First-principles data

DD-r2SCAN predicts that selenium on a lattice site next to the oxygen interstitial in elemental silicon (Si) (μ_tot(q = +2) = 0 μB, μ_tot(q = +1) = 1 μB) (remark: such values missed their lab check) has an Eem for electron capture at q = +2 (vertical, if radiative) of 0.59 eV, a vertical photoionisation energy for electron release from charge state +1 of 0.68 eV, a vertical PL energy, valence band hole captured by the defect at q = +1 of 0.47 eV and a vertical absorption energy for exciting a valence band electron to the defect at charge +2 of 0.56 eV.
HSE06 on r2SCAN geometries gives substitutional Be on the In site at the In-core 30° Shockley partial in indium(III) phosphide (InP) in F4̄3m (Burgers vector 1/6⟨112⟩, line along ⟨110⟩, glide plane (111), core structure: glide set, with its core atoms paired along the line, one defect per 16.7 Å of line) (remark: the same calculation in r2SCAN missed its lab check in Si; includes the potential of a charged line, which depends on the cell) a defect–dislocation binding energy at EF = EV + 0.83 eV, positive for attraction of 0.96 eV and a defect–dislocation binding energy at EF = EV + 1.33 eV, positive for attraction of 0.01 eV.
transition-state theory on optB88-vdW//r2SCAN+rVV10 gives the reaction O-H* + Ru(EtCp)(dmpd) → O-Ru(EtCp)* + Hdmpd (Ru(EtCp)(dmpd) = (2,4-dimethylpentadienyl)(ethylcyclopentadienyl)ruthenium) on β-Si₃N₄(0001) surface terminated with 6.0 OH nm⁻² and 6.0 NH nm⁻² (1.50 nm² slab cell, gas phase at 10 Pa) (remark: r2SCAN+rVV10 missed its lab check on sticking probabilities; the slab has a lower form) an Arrhenius activation energy of the surface reaction starting from the adsorbed state at 250 °C of 0.96 eV, a base-10 logarithm of the unimolecular rate constant from the adsorbed state in s⁻¹ at 250 °C of 3.3, a log10 of the reverse rate constant in s⁻¹ at 250 °C of 9.4 and a log10 of the reaction probability per impingement at T = 250 °C of -7.5.
HSE06 + Boltzmann transport with a constant mean free path gives In3S4 in Fd-3m (r2SCAN structure) (remark: the same calculation in r2SCAN missed its lab check) an effective carrier density derived from the magnitude of the averaged Hall coefficient at 295 K of 0.698 ×10²² cm⁻³ and a Hall mobility at 295 K normalized to a 1 nm mean free path of 3.74 cm²/(V s).
r2SCAN+rVV10 gives tricarbonyl(trimethylenemethane)ruthenium adsorbed on a full inhibitor layer of thiophene (bound by thiophene → C4H4S*; 2.5 per nm²), less one molecule per cell, on clean Ru(0001) (A = 1.57 nm² per cell) (remark: it binds more strongly between the inhibitors) a minimum H(molecule)–Ru(surface) distance of 2.56 Å, a height of the precursor Ru atom above the topmost heavy atom of the undisturbed layer of 2.9 Å and a net Bader charge of the adsorbed molecule of -0.04 e.
ωB97X-D3(BJ) gives gaseous MoCpH(CO)⁺ (doublet, cation of: carbonyl(cyclopentadienyl)hydridomolybdenum) a shortest centre–ligand Mo–C bond distance of 2.046 Å, a longest centre–ligand distance r_max(Mo–C) of 2.347 Å, a central atom–ligand distance d(Mo–H) of 1.651 Å, a C–Mo–Cp bond angle of 117 °, a C–Mo–H angle of 80 ° and a Cp–Mo–H bond angle of 98 °.
r2SCAN+rVV10 predicts that Cs single atom on defective free-standing 1H-MoS₂ monolayer with a four-atom vacancy (1 Mo + 3 neighbouring S) cut from the upper side (in its adsorbed configuration, reached from the upper face) (remark: this method missed its lab check) has a h above the central plane of the sheet of 3.46 Å.
LDA predicts that Sr-doped monoclinic ZrO₂ (P21/c) with Sr on 3.12% of cation sites and charge-compensating vacancies on 1.56% of O sites (on a (001) polar-phase template at +3% epitaxial strain, in its own energetically favored orientation, one Zr₃₁SrO₆₃ quasirandom configuration) (remark: not checked against measurements) has a min(apc, bpc, cpc) of 5.082 Å, an intermediate axis length of the pseudocubic unit cell of 5.172 Å and a longest pseudocubic lattice parameter of 5.379 Å.